At the RPBE level, Al2TaNbO8 (Cm) (remark: doubtful: it includes the strain energy of another functional's geometry) shows an alloy formation enthalpy from the C2/m parent compounds AlTaO4 and AlNbO4 of 0.150 meV atom⁻¹.